Task: estimate the r²SCAN+rVV10 result for CO$_2$ on fluorinated β-phase Ga$_2$O$_3$(010) with terminal and bridging F densities of 2.9 and 8.7 nm⁻² (coverage 0.73 per nm², intact) (remark: the surface is metastable, as it has a lower form).
Answer: total Bader charge summed over the adsorbate atoms, net of nuclear charge 0.05 e and ΔE$_{vac}$ on adsorption -0.35 eV

Task: estimate the rev-vdW-DF2 result for CH$_3$C(CH$_2$)(CH$_3$)NH$_2$/β-Mo$_2$N(001) (mixed Mo/N termination).
Answer: q$_{Bader}$(ads) -0.38 e, work function shift on adsorption at 1 adsorbate per 1.08 nm² -0.66 eV and largest harmonic frequency of the adsorbed species 3368 cm⁻¹

Task: estimate the rev-vdW-DF2 result for NiCp adsorbed on Al/Ni-terminated NiAl(110) precovered with 1.8 Ni(Cp) per nm² (1.64 nm² cell).
Answer: q$_{Bader}$(ads) -0.63 e, ΔΦ$_{ads}$ -0.02 eV and largest harmonic frequency of the adsorbed species 3169 cm⁻¹

Q: What does rev-vdW-DF2 give for Si-terminated PtSi(011) with adsorbed cyclo[C(CH$_2$)CCHCHCH] (axes b < a < c)?
A: The q$_{Bader}$(ads) is -1.43 e, the work function shift on adsorption at 1 adsorbate per 1.58 nm² is -0.15 eV and the largest harmonic frequency of the adsorbed species is 3136 cm⁻¹.

Q: What does r²SCAN+rVV10 give for HexSH adsorbed on amorphous Al2O3 with 7.2 OH per nm² (coverage 0.45 per nm², intact) (remark: one small patch, and a learned potential made the glass; the surface is metastable, as it has a lower form)?
A: The total Bader charge summed over the adsorbate atoms, net of nuclear charge is 0.03 e and the ΔE$_{vac}$ on adsorption is -0.33 eV.

Q: What does rev-vdW-DF2 give for CH$_3$CH$_2$C on the (0001) surface of ruthenium?
A: The q$_{Bader}$(ads) is -0.42 e, the work function shift on adsorption at 1 adsorbate per 1.02 nm² is -0.42 eV and the largest harmonic frequency of the adsorbed species is 3012 cm⁻¹.

Q: What does rev-vdW-DF2 give for CH$_3$C(CH$_2$)(CH$_3$)NH$_2$ on the (111) surface of rhodium?
A: The q$_{Bader}$(ads) is 0.03 e, the work function shift on adsorption at 1 adsorbate per 1.01 nm² is -1.23 eV and the largest harmonic frequency of the adsorbed species is 3365 cm⁻¹.

Q: What does rev-vdW-DF2 give for CH$_3$N(C)CH$_2$C on the Al/Co-terminated (110) surface of CoAl?
A: The q$_{Bader}$(ads) is -1.36 e, the work function shift on adsorption at 1 adsorbate per 0.91 nm² is -1.17 eV and the largest harmonic frequency of the adsorbed species is 3043 cm⁻¹.

Task: estimate the r²SCAN+rVV10 result for MeOH adsorbed on Si(111), with one Cl on each top Si atom (coverage 0.87 per nm², intact).
Answer: total Bader charge summed over the adsorbate atoms, net of nuclear charge -0.01 e and ΔE$_{vac}$ on adsorption 0.27 eV

Task: estimate the r²SCAN+rVV10 result for tricarbonyl(2,3-dimethylbutadiene)ruthenium adsorbed on bare monoclinic WO3(001) (coverage 0.92 per nm², intact).
Answer: total Bader charge summed over the adsorbate atoms, net of nuclear charge 0.05 e and ΔE$_{vac}$ on adsorption -0.97 eV

Task: estimate the rev-vdW-DF2 result for SiHN(C(CH$_3$)(NCH(CH$_3$)$_2$))(CH(CH$_3$)$_2$) on the Co/Si-terminated CoSi(100) surface.
Answer: q$_{Bader}$(ads) -0.09 e, work function shift on adsorption at 1 adsorbate per 1.56 nm² -1.06 eV and largest harmonic frequency of the adsorbed species 3136 cm⁻¹

Task: estimate the r²SCAN+rVV10 result for WF6 adsorbed on β-Si3N4(0001) with 6.0 OH and 6.0 NH per nm² (coverage 0.67 per nm², intact) (remark: the surface is metastable, as it has a lower form; a bond of the surface opens).
Answer: total Bader charge summed over the adsorbate atoms, net of nuclear charge -0.32 e and ΔE$_{vac}$ on adsorption 0.49 eV

Q: What does rev-vdW-DF2 give for atomic Co adsorbed on Co(0001)?
A: The q$_{Bader}$(ads) is 0.07 e, the work function shift on adsorption at 1 adsorbate per 0.85 nm² is -0.45 eV and the largest harmonic frequency of the adsorbed species is 237 cm⁻¹.

Task: estimate the r²SCAN+rVV10 result for NH adsorbate on a bare germanium (100) substrate, p(2×2) buckled-dimer surface (coverage 0.78 per nm², intact) (remark: at best metastable, as a reacted form is lower in r2SCAN+rVV10).
Answer: total Bader charge summed over the adsorbate atoms, net of nuclear charge -1.01 e, ΔE$_{vac}$ on adsorption -0.05 eV and unsigned net spin moment of the adsorbate by Hirshfeld population analysis 0.00 Bohr magnetons

Task: estimate the rev-vdW-DF2 result for adsorbed CNH on Sc–Si-terminated ScSi(010) (lattice constants ordered c < a < b).
Answer: q$_{Bader}$(ads) -2.03 e, work function shift on adsorption at 1 adsorbate per 1.16 nm² 0.07 eV and largest harmonic frequency of the adsorbed species 3335 cm⁻¹

Q: What does rev-vdW-DF2 give for Ti(CH$_2$)Cl$_3$ on the N/Ti-terminated (100) surface of TiN?
A: The q$_{Bader}$(ads) is -1.03 e, the work function shift on adsorption at 1 adsorbate per 1.07 nm² is 1.30 eV and the largest harmonic frequency of the adsorbed species is 3010 cm⁻¹.

Q: What does rev-vdW-DF2 give for CH$_3$NCH* on Si-terminated CoSi$_2$(111)?
A: The q$_{Bader}$(ads) is -0.64 e, the work function shift on adsorption at 1 adsorbate per 1.12 nm² is -0.83 eV and the largest harmonic frequency of the adsorbed species is 3025 cm⁻¹.

Task: estimate the rev-vdW-DF2 result for WO$_2$(C$_2$H$_4$)Cl on the (110) surface of tungsten (remark: some starts fell apart, so it may be short-lived).
Answer: q$_{Bader}$(ads) -2.31 e, work function shift on adsorption at 1 adsorbate per 1.14 nm² -0.17 eV and largest harmonic frequency of the adsorbed species 3010 cm⁻¹

Task: estimate the r²SCAN+rVV10 result for CF4 adsorbed on bare NiSi(010), in the setting Pnma, whose b is the shortest axis (coverage 0.89 per nm², intact) (remark: the thin slab distorts; the surface is metastable, as it has a lower form).
Answer: total Bader charge summed over the adsorbate atoms, net of nuclear charge -0.04 e and change in work function on adsorption (ΔΦ) -0.12 eV

Q: What does rev-vdW-DF2 give for Al(N(CH3)2)3I adsorbed on Al-terminated θ-CuAl2(001)?
A: The q$_{Bader}$(ads) is -1.15 e, the work function shift on adsorption at 1 adsorbate per 1.83 nm² is -0.24 eV and the largest harmonic frequency of the adsorbed species is 3047 cm⁻¹.

Task: estimate the rev-vdW-DF2 result for CH3OH adsorbed on Mo(110) precovered with 2.3 (Cp) per nm² (1.75 nm² cell).
Answer: q$_{Bader}$(ads) -0.08 e, ΔΦ$_{ads}$ -0.07 eV and largest harmonic frequency of the adsorbed species 3135 cm⁻¹

Q: What does rev-vdW-DF2 give for COH adsorbed on Si/Ti-terminated C54-TiSi2(131) (axes a < b < c)?
A: The q$_{Bader}$(ads) is -1.44 e, the work function shift on adsorption at 1 adsorbate per 1.11 nm² is -0.16 eV and the largest harmonic frequency of the adsorbed species is 3549 cm⁻¹.

Task: estimate the rev-vdW-DF2 result for IrCp adsorbed on Ir(211).
Answer: q$_{Bader}$(ads) -0.04 e, work function shift on adsorption at 1 adsorbate per 1.09 nm² -0.99 eV and largest harmonic frequency of the adsorbed species 3104 cm⁻¹

Task: estimate the rev-vdW-DF2 result for SiHCl$_2$ on tetragonal MoSi$_2$(112) with Si termination (remark: some starts fell apart, so it may be short-lived).
Answer: q$_{Bader}$(ads) -0.19 e, work function shift on adsorption at 1 adsorbate per 1.24 nm² 0.30 eV and largest harmonic frequency of the adsorbed species 2145 cm⁻¹

Task: estimate the rev-vdW-DF2 result for Al(N(CH3)2)(acac) adsorbed on Al/Rh-terminated RhAl(110) (acac: acetylacetonate).
Answer: q$_{Bader}$(ads) 0.49 e, work function shift on adsorption at 1 adsorbate per 1.77 nm² -0.96 eV and largest harmonic frequency of the adsorbed species 3119 cm⁻¹

Q: What does rev-vdW-DF2 give for CCHCHCHCHO on the (111) surface of nickel?
A: The q$_{Bader}$(ads) is -1.01 e, the work function shift on adsorption at 1 adsorbate per 0.85 nm² is -0.78 eV and the largest harmonic frequency of the adsorbed species is 3017 cm⁻¹.

Q: What does r²SCAN+rVV10 give for GeH$_4$/m-HfO$_2$($\bar{1}$11), hydroxylated (terminal OH: 2.3 nm⁻², bridging OH: 2.3 nm⁻², H$_2$O: 2.3 nm⁻²) (coverage 0.76 per nm², intact)?
A: The total Bader charge summed over the adsorbate atoms, net of nuclear charge is 0.02 e and the ΔE$_{vac}$ on adsorption is -0.11 eV.

Task: estimate the r²SCAN+rVV10 result for TiCl$_4$ on the bare RuO$_2$(110) surface (coverage 0.85 per nm², intact) (remark: the slab's magnetism is unchecked; the slab's magnetism is probably much exaggerated; at best metastable, as a reacted form is lower in r2SCAN+rVV10).
Answer: total Bader charge summed over the adsorbate atoms, net of nuclear charge -0.02 e, change in work function on adsorption (ΔΦ) -0.37 eV and unsigned net spin moment of the adsorbate by Hirshfeld population analysis 0.20 Bohr magnetons

Q: What does rev-vdW-DF2 give for Al(C$_2$H$_5$)$_2$* on Al-terminated RuAl(100)?
A: The q$_{Bader}$(ads) is 0.29 e, the work function shift on adsorption at 1 adsorbate per 1.07 nm² is -0.06 eV and the largest harmonic frequency of the adsorbed species is 2976 cm⁻¹.

Task: estimate the r²SCAN+rVV10 result for adsorption system of H$_2$S on hydroxylated In$_2$O$_3$(111) (bixbyite), 3.4 bridging OH nm^-2 (coverage 0.56 per nm², intact) (remark: at best metastable, as a reacted form is lower in r2SCAN+rVV10).
Answer: total Bader charge summed over the adsorbate atoms, net of nuclear charge -0.02 e and ΔE$_{vac}$ on adsorption 0.31 eV

Q: What does r²SCAN+rVV10 give for HCl on O-precovered Pt(111) (quarter monolayer, fcc hollows, 2×2 periodicity) (coverage 0.94 per nm², intact) (remark: at best metastable, as a reacted form is lower in r2SCAN+rVV10)?
A: The total Bader charge summed over the adsorbate atoms, net of nuclear charge is 0.10 e and the change in work function on adsorption (ΔΦ) is -0.33 eV.

Q: What does r²SCAN+rVV10 give for iPrOH adsorbed on amorphous SiO2 with 4.1 Si-CH3 per nm² (coverage 0.69 per nm², intact) (remark: one small patch, and a learned potential made the glass)?
A: The total Bader charge summed over the adsorbate atoms, net of nuclear charge is 0.01 e and the ΔE$_{vac}$ on adsorption is 0.04 eV.